Calculations on a Zn atom (bonded to 5 O; 3.78 Å from the defect) at an O vacancy holding two H (charge +2; as one H on metal and a hydroxyl; the missing O was bonded to 2 Ga and 1 Zn; nearest metals Ga at 1.8 Å, Zn at 2.2 Å, Ga at 2.9 Å, Zn at 3.1 Å and Ga at 3.2 Å) in amorphous Ga-Zn mixed oxide with a molar Ga-to-Zn ratio of 1:1 with LAK on r2SCAN geometries (remark: such values missed their lab check; a learned potential made the glass) yield a ⁶⁷Zn C_Q of 19.0 MHz.